HISS predicts that the O-site N dopant in a-InGaZnO4 (at an O site originally bonded to Ga at 1.83 Å, Zn at 1.93 Å, Zn at 1.96 Å) (remark: a learned potential made the glass; not checked against measurements, and a related check on crystals missed; one site in one model) has an O-vacancy filling reaction energy vs. ½N2 (q_empty = 0, q_filled = -1, EF at CBM, favorable below zero) of -0.09 eV and an O-vacancy filling reaction energy vs. ½N2 (q_empty = +2, q_filled = -1, EF at CBM, favorable below zero) of -0.19 eV.